| Crystal | System | Theory | Remark | d_min(Zn-Ni) [Å] | d_min(Zn-Al) [Å] | Bader charge on the zinc solute [e] | Dilation normal to the GB plane relative to the clean GB [Å] |
|---|---|---|---|---|---|---|---|
| Zn on the Al site at the Σ3 (111)[1-10] symmetric tilt grain boundary of CsCl-type NiAl | solute coverage of 1.76 nm⁻² | r2SCAN | the solute's site lies off the boundary plane | 2.37 | 2.80 | 0.14 | -0.01 |